SmSe2S [Cmcm] by r2SCAN+rVV10 (remark: 4f moments left out) -> net magnetic moment 0.0 μB/atom